According to rev-vdW-DF2, Ir(CF3C(O)CC(CF3)O) adsorbed on Ir(211) has a shortest Ir-Ir bond length at the adsorbate/surface interface of 2.56 angstrom, a shortest C-Ir distance (adsorbate C, surface Ir) of 2.09 angstrom, a shortest O-Ir distance (adsorbate O, surface Ir) of 2.13 angstrom, a r(Ir–O) within the adsorbate of 2.09 angstrom, a r(O–C) within the adsorbate of 1.27 angstrom and a largest C-C bond length inside the adsorbate of 1.54 angstrom.